First-principles data

| Formula | Space group | Method | Result |
|---|---|---|---|
| intermetallic ZrIr7 | Fm-3m, cubic | r2SCAN meta-GGA | unscreened Drude ħω_p 7.45 eV; lowest plasmon excitation energy 13.65 eV; plasmonic figure of merit −ε′/ε″ at 633 nm 0.42; solar absorptance of an opaque sample 27 %; luminous transmittance of a 10 nm thick film 14 %; mean ε2 over 800–2500 nm (interband only, no Drude term) 59 |
| intermetallic Fe3RuAl4 | P4/mmm, tetragonal | r2SCAN meta-GGA | modulus of rigidity 91.5 GPa; E 228 GPa; Poisson's ratio σ 0.25; crystallographic density D_x 6.15 g/cm³; bulk modulus 149 GPa; universal elastic anisotropy index 0.77 |
| SrSc2In9 | P4/mmm | r2SCAN meta-GGA | 450 nm reflectance 64 %; 550 nm reflectance 71 %; 633 nm reflectance 74 %; 650 nm reflectance 74 % |
| Ni7ZnP2 | I4/mmm | r2SCAN meta-GGA | unscreened Drude ħω_p 4.09 eV; minimum principal-axis bare plasma energy ħω_p,min 3.90 eV; lowest plasmon excitation energy 18.26 eV; plasmonic figure of merit −ε′/ε″ at 633 nm 0.29; solar absorptance of an opaque sample 37 %; luminous transmittance of a 10 nm thick film 25 % |